Crystal; Space group; Case; Theory; Remark; Result
GeS2; P42/nmc; sheet, 3 layers; r2SCAN+D3(BJ); -; cleaving energy 0.30 J/m²
Zr3Ru3V2Si; P-6, no. 174; -; PW91; doubtful: it includes the strain energy of another functional's geometry; E_form -0.40 eV atom⁻¹